DFT results

compound, space group, method, remark, me* [m_e]
Hg2SiGeP4, I-4, PBEsol, -, 0.06
PtYLiSi, F-43m, LDA, -, 0.53
InLiSeTe, R3m, PBEsol, -, 0.12
Ti2Ni2InSb, I-42d, vdW-DF3-opt2, doubtful, 0.72
LiTi2IO6, R3, r2SCAN, -, 1.20
ZrMg6S8, Fm-3m, PBEsol, -, 0.79
Sr3STe2, P-3m1, MGGAC, -, 0.39
Zn2PbCs2O4, C2/m, BLYP, -, 0.89